Calculated properties

compound & space group & case & functional & remark & result \\
\hline
rhombohedral SrSn$_2$As$_2$ & R$\bar{3}$m & - & r²SCAN+rVV10 & - & mass per unit volume 5.73 g/cm³; cohesive energy 3.65 eV per atom; N(E$_F$) 0.017 per eV per atom \\
tetragonal SnSe$_4$ & I$\bar{4}$2d & - & r²SCAN+rVV10 & - & calculated bandgap 0.92 eV \\
(130) orthorhombic CaY$_2$O$_4$ surface & Cmcm & - & r²SCAN & on (130), C next to Y, H to O & dissociative chemisorption energy of CH$_4$ with fragments on neighbouring sites at the r²SCAN level 0.22 eV \\
trigonal Hg$_3$Mo$_8$Se$_{16}$ & P$\bar{3}$m1 & - & r²SCAN+rVV10 & - & heat of formation -0.65 eV per atom \\
rhombohedral BaSn$_2$P$_2$ & R$\bar{3}$m & - & r²SCAN+rVV10 & - & formation energy of the most stable exchange antisite pair 1.29 eV \\
trigonal Ti$_6$O & P$\bar{3}$1c & - & RPBE & - & RPBE-calculated hydrogen adsorption energy ΔE_H* -1.01 eV \\
2H-molybdenum ditelluride & - & temperature: 300, doping: 20 & r²SCAN & - & N$_v$*K* for electrons (n = 10²⁰ cm⁻³, T = 300 K) 6.6; ratio of the maximum n-type power factor along the best axis to the worst-axis power factor at the same carrier concentration and 300 K 1.2; N$_v$*K* for holes (p = 10²⁰ cm⁻³, T = 300 K) 2.6; best-to-worst-axis S²σ ratio at 300 K, at the hole concentration that maximizes the best-axis S²σ 3.7 \\
tetragonal Ta$_4$Rh$_9$Pt$_7$ & P4/mmm & - & r²SCAN & the magnetic order is undecided & net spin moment 0.02 μB/atom \\
KSrB3O6 & C2221 & - & r²SCAN & - & calculated bandgap 5.02 eV \\
orthorhombic BiAlTeO$_6$ & Pna2$_1$ & - & r²SCAN & - & G 96 GPa; E 240 GPa \\
(0001) trigonal YGa$_2$Al surface & P$\bar{3}$m1 & - & r²SCAN & - & electron work function 3.91 eV \\
orthorhombic ScW$_3$B$_4$ & Amm2 & - & r²SCAN & - & atomic volume 10.7 Å^3/atom \\
monoclinic Bi$_{24}$Cu$_7$FeO$_{48}$ & C2 & - & r²SCAN+U & - & atomic volume 15.3 Å^3/atom \\
Ba10La2Cu3O6N6 & Immm & - & r²SCAN & - & heat of formation -1.63 eV per atom \\
triclinic Cu$_2$Ti$_5$O$_{12}$ & P$\bar{1}$ & - & r²SCAN+U+rVV10 & - & mass per unit volume 4.39 g/cm³; E$_{hull}$ (compound itself excluded from the hull) 58 meV atom⁻¹ \\
triclinic Fe$_{13}$Ti$_7$O$_{30}$ & P1 & - & r²SCAN+U & - & mass loss as O$_2$ in the first decomposition step 1.0 % \\
(111) monoclinic Pr$_3$Tm$_2$Ru$_2$ surface & C2/c & - & r²SCAN & - & surface formation energy 0.91 J/m² \\
tetragonal CaB$_2$C$_2$ & I4/mcm & - & HSE06 & - & net spin moment 0.00 μB/atom \\
orthorhombic Li$_4$Ba$_6$Mg$_2$NF$_{17}$ & Cmmm & - & r²SCAN & - & atomic volume 13.2 Å^3/atom \\
cubic Sr$_7$PbO$_8$ & Fm$\bar{3}$m & - & the study of doping limits (r²SCAN, against HSE06's band edges) & - & VBM-referenced Fermi energy at the hole-doping limit 1.00 eV; n-type Fermi-level pinning position below the conduction band edge 1.76 eV \\
(111) orthorhombic Zr$_3$Ti$_2$Si$_3$ surface & Pnma & - & r²SCAN & - & surface formation energy 1.92 J/m² \\
tetragonal VNi$_4$Pt$_6$Au$_3$ & P4/mmm & - & r²SCAN & - & heat of formation -0.16 eV per atom \\
monoclinic KBi$_7$Cu$_7$RuO$_8$Se$_8$ & Pm & - & r²SCAN & - & maximum local magnetic moment 2.28 μB; magnetisation μ$_{0M}$ 0.00 T; energy advantage of parallel spin alignment over the best alternative arrangement -119 meV per magnetic atom \\
tetragonal Rb$_2$CaSnO$_4$ & I$\bar{4}$ & - & r²SCAN+rVV10 & - & heat of formation -2.10 eV per atom \\